Simulation summary

SOGGA predicts that the (010) surface plane of monoclinic InGeTe3 (space group P2_1/m, No. 11) (10.6 Å film) (remark: doubtful: it includes the strain energy of another functional's geometry) has a surface formation energy of 0.4 J m⁻².

DFT-HSE06 gives the v_Al× defect (6-fold site) in rhombohedral intermetallic Ti6Al7 (space group R-3m, No. 166) (52-atom cell) an average DOS within approximately ±0.4 eV of the Fermi level of 0.478 states/eV per atom.

HISS gives KAuCdS2 (space group P2/c) a CBM effective mass of 0.41 m₀.

vdW-DF-cx predicts that the (001) surface of RbClF (space group I4/mmm) (9.2 Å film) has a conduction band minimum below the vacuum level of 2.9 eV.

MVS gives the (010) surface of BaPt2AsSb (space group P21/m) (9.3 Å film) an average DOS within approximately ±0.2 eV of the Fermi level of 0.372 states/eV per atom.

DFT-HSE06 predicts that the (001) surface plane of tetragonal intermetallic NbNi2 (space group I4/mmm, No. 139) (11.7 Å film) has an average DOS within approximately ±0.2 eV of the Fermi level of 0.391 states/eV per atom.

AM05 gives the Si_Ga defect (site 1 of 3) in monoclinic indium gallium aluminum antimonide In4Ga3AlSb8 (space group Pm, No. 6) (1 in 6) (remark: doubtful: it includes the strain energy of another functional's geometry) a substitution energy E_sub of 1.1 eV.

DFT-r2SCAN predicts that the (101) surface plane of tetragonal intermetallic Hf2PdCu2 (space group P4/mbm, No. 127) (12.3 Å film) has a surface formation energy of 2.0 J m⁻².

DFT-r2SCAN predicts that the (010) surface of Au3InAl (space group P21/m) (4.3 Å film) has a surface formation energy of 0.8 J m⁻².

DFT-PBEsol gives Mg substituting for Cu in Ag2CuSbTe4 (space group I-42m) (1 in 5) an average DOS within approximately ±0.4 eV of the Fermi level of 0.444 states/eV per atom.

EAM (force field) gives orthorhombic intermetallic Ti5Ni6Al (space group Immm, No. 71) (remark: doubtful: it relaxed to a cell whose proportions differ from the given one's by over 8%) a bulk modulus K of 120 GPa.

DFT-PBEsol gives rhombohedral Sc2AsSe (space group R-3m, No. 166) a frequency of the lowest Γ-point optical mode (negative values denote imaginary frequencies) of 161.7 cm^-1.

DFT-PBEsol predicts that tetragonal intermetallic Mg3La4Ag (space group P4/mmm, No. 123) has an a of 3.893 angstrom and a unit cell dimension c of 15.25 angstrom.

HISS gives orthorhombic BiAsS3 (space group Pnma, No. 62) a computed direct gap Eg,dir of 1.902 eV.

DFT-r2SCAN gives the (100) surface plane of tetragonal intermetallic Hf2Al (space group I4/mcm, No. 140) (13.5 Å film) an average DOS within approximately ±0.2 eV of the Fermi level of 0.828 states/eV per atom.

DFT-HSE06 predicts that the (110) surface plane of tetragonal intermetallic Y5ScAl4 (space group P4/mmm, No. 123) (10.1 Å film) has a work function of 3.4 eV.

DFT-HSE06 gives the (11-20) surface plane of rhombohedral In4GaAsSb4 (space group R3m, No. 160) (4.5 Å film) a computed direct gap Eg,dir of 1.930 eV.

DFT-r2SCAN gives the (10-10) surface of Hf6NiSe2 (space group P-62m) (19.0 Å film) a work function of 3.8 eV.

DFT-r2SCAN gives NaLiMgCoF6 (space group R3) a magnetic moment of 0.3 Bohr magnetons per atom.

GAM predicts that the (10-10) surface plane of hexagonal calcium palladium indium germanide Ca3PdIn3Ge2 (space group P-62m, No. 189) (18.9 Å film) has a work function of 3.1 eV.

DFT-r2SCAN predicts that the (110) surface plane of tetragonal intermetallic TiVCrMn (space group P4mm, No. 99) (6.1 Å film) (remark: doubtful: the cells may be in different spin or electronic states, so their differences needn't come from the stated change) has an average DOS within approximately ±0.2 eV of the Fermi level of 0.809 states/eV per atom.

PBEsol+SOC predicts that the (001) surface plane of orthorhombic intermetallic UPt (space group Cmcm, No. 63) (6.0 Å film) (remark: doubtful) has a work function of 3.8 eV.

r2SCAN+D3(BJ) predicts that Al substituting for Os in Li2OsCl6 (space group R-3) (1 in 4) has an a of 6.164 angstrom, a unit cell dimension c of 17.10 angstrom, an average distance from the dopant site to its 6 nearest neighbors of 2.334 angstrom and an atomic volume change ΔΩ/Ω0 of 0.036 %.

v2-sregTM predicts that the Mn_Fe defect in cubic intermetallic HfZrFe4 (space group F-43m, No. 216) (1 in 16) has an average DOS within approximately ±0.4 eV of the Fermi level of 0.734 states/eV per atom, a spin polarization ratio near the Fermi energy of -2.64 %, a net magnetic moment of the simulation cell (spin only) of 24.98 μB and a highest spin magnetic moment among all atomic sites of 1.969 μB.

DFT-r2SCAN predicts that the v_O× defect (next to 4 Ni and 2 Zn) in monoclinic nickel zinc oxide Ni4ZnO5 (space group C2/m, No. 12) (30-atom cell, from the pure elements) (remark: not the ground state) has a defect formation energy of 4.3 eV.

DFT-PBEsol gives the (100) surface plane of tetragonal barium magnesium arsenide BaMg2As2 (space group I4/mmm, No. 139) (4.3 Å film) a surface formation energy of 0.7 J m⁻².

DFT-PBEsol gives monoclinic intermetallic ZnCu4 (space group C2/m, No. 12) an average DOS within approximately ±0.4 eV of the Fermi level of 0.287 states/eV per atom.

DFT-r2SCAN gives the (110) surface plane of monoclinic mercury lead bromide HgPb2Br4 (space group C2/m, No. 12) (12.7 Å film) an ionization energy of 6.1 eV.

HISS gives the (110) surface plane of tetragonal Al2CS (space group I-42d, No. 122) (7.1 Å film) an ionization energy of 6.0 eV.

DFT-r2SCAN predicts that alpha-RuP4 (space group P2_1/c, No. 14) has an enthalpy of formation of -0.5 eV per atom.

DFT-r2SCAN gives the Va_Au× defect in tetragonal intermetallic VAu (space group P4/nmm, No. 129) (32-atom cell) an average outward displacement of the defect's nearest neighbors of -0.088 angstrom and a largest displacement magnitude among host-lattice atoms of 0.179 angstrom.

DFT-r2SCAN predicts that tetragonal molybdenum cobalt silicide MoCo3Si5 (space group I-4m2, No. 119) has an a of 3.800 angstrom and a unit cell dimension c of 16.33 angstrom.